Task: estimate the PET-OMat-S (machine-learned potential) result for NbCrGe [P6̄2m].
Answer: cell volume per atom 14.9 Å³ per atom

Task: estimate the GGA-PBEsol result for the ω-Ti (0001) surface (film 12.1 angstroms in thickness).
Answer: surface energy σ 2.05 J/m^2
In experiments on Ti (phase not stated), the mean surface energy is 1.7 J/m² (high temperature, printed temperature unit doubtful).